Compound, Space group, Case, Functional, Remark, Result
Sn2GeC, I212121, +2.4% (001) biaxial strain, DFT (PBEsol), -, longest Sn bond length in the first coordination shell 2.787 Å; strain perpendicular to the (001) plane -3.137 %
WReS2Se2, P3m1, -, PBE+D3(BJ), -, ΔH_f -0.50 eV/atom
SrMn2As2O8, R-3, -, PBE+U, -, total magnetic moment per atom 0.00 Bohr magnetons per atom
In2AlAsSb2, P3m1, -, PET-OMat-S (machine-learned potential), without LO-TO splitting, highest optical phonon frequency at Γ 300 cm-1
LaCeO3, P3m1, +1.6% (0001) biaxial strain, DFT (PBEsol), -, lattice parameter along the a axis 3.913 Å; c-axis lattice parameter 5.882 Å; crystallographic density D_x 6.962 g/cm³; ⟨d_NN⟩ 2.385 Å; minimum distance from La to its nearest neighbors 2.365 Å; longest La bond length in the first coordination shell 2.671 Å
HfSiC2, R3m, -, DFT (PBE), -, ΔH_f -0.05 eV/atom
PbSbS2Br, C2/m, -1% uniaxial strain along [100], r²SCAN+rVV10, -, strain energy 0.349 meV atom⁻¹; uniaxial tensile stress (negative in compression) -0.395 GPa
ZrPtSe4, P2/m, +1.5% uniaxial strain along [100], PBE+D3(BJ), -, average volume per atom 22.4 Å3/atom
ZrGe3Si2N8, Pm, -, DFT (PBE), -, "calculated direct gap E_g,dir 2.172 eV"
Pb5C4Ge, Imm2, -, r2SCAN meta-GGA, -, electronic density of states near the Fermi level (within about 0.2 eV) 0.104 states/eV per atom
Na3In2F5, I4/mmm, -, DFT (PBEsol), -, "calculated direct gap E_g,dir 1.867 eV"
LiPdGa2, Fm-3m, -, DFT (PBEsol), -, ΔH_f -0.55 eV/atom
ZnIn2SiO6, R-3, +3% biaxial strain in the (0001) plane, HSE06@PBE, -, calculated bandgap 2.73 eV
Ta2NbSi6, C222, -2% (001) biaxial strain, r2SCAN meta-GGA, -, longest Si bond length in the first coordination shell 2.778 Å; strain perpendicular to the (001) plane 0.730 %
NaNbO3, R3m, +6.75% shear strain between [1-100] and [11-20], DFT (PBEsol), "doubtful: the cells may differ in a second way, such as a distortion that only some of them made, so their differences needn't come from the stated change", reciprocal of the direction-averaged inverse hole effective mass 1.579 m₀; strain energy 8.284 meV atom⁻¹; τ 3.706 GPa
Ta3Nb5N8, P3m1, +0.5% uniaxial strain along [0001], DFT (PBE), -, calculated bandgap 0.00 eV